formula & symmetry & system & method & result & measured \\
\hline
monoclinic strontium beryllium niobium oxide (Sr$_{5}$BeNb$_{36}$O$_{96}$) & Pm, no. 6 & - & Slack's formula on r²SCAN's elastic constants & lattice thermal conductivity at room temperature from the Slack model 1.9 W m⁻¹ K⁻¹ & - \\
orthorhombic magnesium zinc selenide (Mg$_{4}$ZnSe$_{5}$) & Cmc2$_{1}$, no. 36 & - & r²SCAN+rVV10 & ΔE$_{f}$ -1.32 eV atom⁻¹ & - \\
ZrNbCo4 & F-43m & (100) surface & r2SCAN & E$_{surf}$ 2.55 J m⁻² & - \\
monoclinic ZnH$_{2}$C$_{4}$O$_{4}$ & C2/c, no. 15 & substitutional B impurity at the C site & r²SCAN, against HSE06's band edges & donor ionization energy 2.12 eV; deepest defect level measured from the nearest band edge 2.12 eV & - \\
cubic AuIn$_{2}$ intermetallic & Fm$\bar{3}$m, no. 225 & - & r²SCAN+rVV10 & density 10.20 g cm⁻³; energy relative to competing phases -60 meV per atom; cohesive energy per atom 3.33 eV atom⁻¹; density of states at the Fermi energy 0.32 per eV per atom & density 10.3 g/cm³ \\
GdWSi & P4/nmm & - & r2SCAN & magnetic moment per atom 2.53 μ_B/atom & - \\
cubic WMo intermetallic & Fd$\bar{3}$m, no. 227 & dilute Cd solute & r2SCAN & cadmium heat of solution 2.08 eV; dissolution energy of cadmium at saturation 2.08 eV; Cd solute misfit volume ΔV 2.9 Å3 & - \\
CuPN2 & I-42d & - & HSE06 & average volume per atom 9.6 A^3/atom & - \\
triclinic silver tin selenide (Ag$_{4}$SnSe$_{5}$) & P1, no. 1 & - & r²SCANh & calculated minimum direct band gap 1.60 eV; calculated band-gap energy (incl. SOC) 1.38 eV; density 5.76 g cm⁻³; energy relative to competing phases 48 meV per atom & - \\
tetragonal titanium cobalt gallium boride (Ti$_{2}$Co$_{5}$GaB$_{2}$) & P4/mbm, no. 127 & - & r2SCAN & magnetic moment per atom 0.15 μ_B/atom & - \\
rhombohedral Co$_{2}$Ni$_{4}$Cu intermetallic & R$\bar{3}$m, no. 166 & - & r2SCAN & ΔE$_{f}$ 0.02 eV atom⁻¹ & - \\
La2NpO6 & C2/m & - & HSE06 & average volume per atom 14.2 A^3/atom & - \\